When SrLaInS4 (Pmc21) is calculated with r2SCAN+rVV10, the V/N is 24.1 Å^3/atom. We ran HSE06 hybrid DFT on La$_2$Au$_2$Ti$_3$O$_{10}$ (Cmce) and found that its calculated bandgap energy is 1.28 eV. When SrO (Pm-3m) is calculated with r2SCAN meta-GGA, the calculated bandgap energy is 3.31 eV. Experiment gives SrO (NaCl type, Fm-3m) a band gap of 6.0 eV (approximate). We ran HSE06 hybrid DFT on NdHfSbO$_6$ (P312) (remark: 4f levels left out) and found that its calculated direct gap E$_g$^dir is 5.42 eV and its calculated band gap including spin-orbit coupling is 5.23 eV. We ran r2SCAN meta-GGA on La$_2$Pb$_5$Sn$_3$ (P4/mmm) and found that its K$_0$ is 50 GPa. When V3Ni13Zn2 (Cmmm) is calculated with r2SCAN meta-GGA, the elastic shear modulus is 91 GPa and the elastic modulus (E) is 240 GPa. When TlAlS$_2$ (I$\bar{4}$2d) is calculated with r2SCAN meta-GGA, the magnetic moment is 0.00 μB per atom. When LuSb3O9 (P21/m, No. 11) is calculated with r2SCAN meta-GGA, the K$_0$ is 159 GPa. We ran r2SCAN meta-GGA on a (331)-oriented surface of L21 Rh$_2$MnGe and found that its work function Φ is 4.37 eV. When FeCrWO$_6$ (P4$_2$nm) is calculated with r2SCAN+U, the largest atomic magnetic moment is 3.97 Bohr magnetons, the saturation magnetization is 0.25 T and the energy by which FM order is favored over the best competing order is -73 meV per magnetic atom. When GaAl$_5$O$_9$ (P3c1) is calculated with r2SCAN meta-GGA, the ρ$_{calc}$ is 4.44 g/cc, the energy relative to competing phases is 9 meV/atom and the cohesive energy per atom is 6.19 eV per atom. We ran r2SCAN meta-GGA on Y$_3$O$_2$ (P$\bar{3}$m1) and found that its elastic shear modulus is 20 GPa and its elastic modulus (E) is 54 GPa. We ran r2SCAN+rVV10 on HgZnBeTe$_3$ (C222$_1$) and found that its calculated direct gap E$_g$^dir is 1.52 eV. We ran HSE06 hybrid DFT on Mg$_3$W$_2$TeO$_{12}$ (P2/c) and found that its calculated bandgap energy is 4.80 eV. When Ba3H5I (Cmcm) is calculated with r2SCAN meta-GGA, the magnetic moment is 0.00 μB per atom. When Sc$_4$Zr$_3$N$_8$ (R$\bar{3}$m) is calculated with HSE06 hybrid DFT, the calculated direct gap E$_g$^dir is 0.19 eV and the calculated band gap including spin-orbit coupling is 0.18 eV.